Computed values

* Ta2GaC MAX phase (space group P63/mmc), Ge substituting for C, 1 in 8: r2SCAN lattice constant a 3.160 Å, lattice constant c 13.58 Å, mean distance from the doped site to its 6 nearest neighbours 2.390 Å, change in volume per atom 3.650 %
* Cd3Se2Te (space group Cc): HSE06 lattice constant a 13.32 Å, lattice constant b 7.697 Å, lattice constant c 8.503 Å, density 5.561 g/cm³, mean distance to the nearest neighbour 2.688 Å, β of the conventional cell 121.4 °
* Ta4Nb3 (space group C2/m): PBEsol lattice constant a 8.014 Å, lattice constant b 4.634 Å, lattice constant c 7.149 Å, density 13.54 g/cm³, mean distance to the nearest neighbour 2.816 Å, mean distance from Nb to its 8 nearest neighbours 2.831 Å
* TiAu4 (space group C2/m), Pb-for-Au substitution, site fraction 1/24: r2SCAN lattice constant a 9.215 Å, lattice constant b 4.090 Å, lattice constant c 6.501 Å, mean distance from the doped site to its 12 nearest neighbours 2.976 Å, change in volume per atom 2.075 %
* Ru2CoCu (space group P-6m2): PBEsol lattice constant a 2.615 Å, lattice constant c 8.280 Å
* tetragonal BaWO4, Ce-for-W substitution, site fraction 1/4: PBEsol lattice constant a 5.710 Å, lattice constant c 12.32 Å, mean distance from the doped site to its 4 nearest neighbours 2.028 Å, change in volume per atom 1.829 %
* Fr4TeO5 (space group I4), Nb-for-Te substitution, site fraction 1/4: HSE06 lattice constant a 9.108 Å, lattice constant c 6.246 Å, mean distance from the doped site to its 5 nearest neighbours 1.931 Å, change in volume per atom -0.078 %
* Li2MgCoF6 (space group R3), Zn-for-Li substitution (6-fold site), site fraction 1/8: r2SCAN lattice constant a 5.081 Å, lattice constant c 13.81 Å, mean distance from the doped site to its 6 nearest neighbours 2.035 Å, change in volume per atom 2.133 %
* Ba3MnSb2O6 (space group P-3), Cs-for-Ba substitution (9-fold site), site fraction 1/9: r2SCAN lattice constant a 5.905 Å, lattice constant c 7.054 Å, mean distance from the doped site to its 9 nearest neighbours 3.069 Å, change in volume per atom 1.927 %
* SnGe2Si7 (space group Imm2): r2SCAN lattice constant a 3.949 Å, lattice constant b 3.956 Å, lattice constant c 28.03 Å
* PdAu9Ag2 (space group P4/mmm): r2SCAN lattice constant a 4.128 Å, lattice constant c 12.14 Å
* La3Cu (space group Pnma): r2SCAN lattice constant a 7.149 Å, lattice constant b 10.48 Å, lattice constant c 6.724 Å